AsCl2Br in P1 by PET-OMat-S+D3(BJ) (machine-learned potential) -> bulk modulus 6 GPa
Pt2ZnGa2 in P-3m1 by hybrid DFT (HSE06) -> bulk modulus 149 GPa
Ba3In2Zn in P4/mmm by DFT (PBEsol) -> bulk modulus 25 GPa
Rb2CuAuC4 in Pmmm by AM05 -> bulk modulus 29 GPa
LuInC3N6 in R3 by PET-MAD-S 1.6 (machine-learned potential) -> bulk modulus 46 GPa
YPd2Al in R-3m by PET-MAD-S 1.6 (machine-learned potential) -> bulk modulus 97 GPa
La4Cu2AuGe in Pmm2 by MACE-MPA-0 (machine-learned potential) -> bulk modulus 45 GPa
Zr3Ag3Cu2 in P-62m by DFT (r2SCAN) -> bulk modulus 117 GPa
Hg2Zn5S4Se3 in R3m by DFT (PBEsol) -> bulk modulus 65 GPa
NaCdP in P63/mmc by PBEsol+D3(BJ) (remark: doubtful: it relaxed to a cell whose proportions differ from the given one's by over 8%) -> bulk modulus 42 GPa
Y3InO in Pm-3m by DFT (PBEsol) -> bulk modulus 90 GPa
CaLa2Se3 in P-3m1 by DFT (PBEsol) -> bulk modulus 66 GPa